Computed values

the Ru-Sn compound RuSn (Pm-3m, no. 221) was studied in DFT-r2SCAN, where its elongation of the equilibrium shape equals 1, its flatness of the equilibrium shape equals 1, its share of the equilibrium shape on its main form of face equals 98 %, its mean surface energy of the equilibrium shape equals 1.046 J/m², its formation energy of a 5 nm particle equals 0.079 eV per atom and its sphericity of the equilibrium shape equals 0.91.